formula  symmetry  system  functional  remark  result
polar orthorhombic (Pca2_1) Hf0.5Zr0.5O2, La on 12.5% of cation sites, Ge on 6.25% of cation sites, compensating O vacancies on 3.12% of O sites  -  zero stress, one Hf13Zr13La4Ge2O62 SQS supercell, coherent switching, oxygen moving across the cation planes, Pbcm pathway  GGA-PBEsol  the same calculation in r2SCAN+rVV10 missed its lab check; includes an atom's hop to another site; real films switch at far lower fields  intrinsic coercive field from the path's steepest slope (forward) 22.8 MV/cm; intrinsic coercive field from the path's steepest slope (backward) 33.1 MV/cm
Ta(HI)N adsorbed on N-terminated ε-TaN(10-11)  -  -  rev-vdW-DF2  -  shortest bond from adsorbate Ta to surface N 2.17 Å; shortest bond from adsorbate Ta to surface Ta 2.67 Å; shortest bond from adsorbate N to surface Ta 2.07 Å; Ta-I bond length within the adsorbate 2.99 Å; I-H bond length within the adsorbate 1.67 Å; Ta-N bond length within the adsorbate 1.89 Å
hydroxylated monoclinic HfO2(-111) slab carrying 2.3 bridging and 2.3 terminal OH groups per square nanometer  -  band of the W-O stretch of O bonded to W (mixed with the bend of OH bonded to two Hf; one mode per cell) at the reacting site after the step O-H* + WF6 → O-WF5* + HF, supercell cross-section 1.3 nm²  rev-vdW-DF2  such values missed their lab check in r2SCAN+rVV10; the product may have lower forms  harmonic wavenumber 964 cm-1
GeSi3  #115  Zn in an interstitial position, ordered phase of the alloy  DD-RSH-CAM  a charge may not be stable; a lower state may be missing; this method missed its lab check  transition level above valence band (+2/+1) 0.25 eV; transition level below conduction band (+2/+1) 0.64 eV
the reaction COOH* → CO2* + H* on Ni/Si-terminated NiSi(111)  -  -  RPBE//rev-vdW-DF2  not checked against measurements  reaction energy (each species adsorbed separately) -0.63 eV
dissociative (e,2e) reaction of gas-phase COCl2 leading to neutral ClCO and the Cl⁺ ion  -  -  PBE0-D3(BJ)//ωB97X-D3(BJ)  not checked against measurements  thermochemical threshold energy at 0 K 16.29 eV
Al-substituted Pbca ZrO2 (antipolar orthorhombic), Al/(all cations) = 6.25%, compensating O vacancy site fraction = 1.56%  -  Zr30Al2O63 SQS supercell, one configuration, matched to the polar phase's (111) plane at +2% biaxial strain, own lowest-energy orientation  r²SCAN  not checked against measurements  calculated band gap (counting any defect levels) 4.04 eV
Σ3(110)/(114)[1-10] asymmetric tilt boundary of body-centered cubic tantalum  -  -  r²SCAN  not checked against measurements  work of cleaving the perfect crystal on the boundary's planes 5.47 J/m²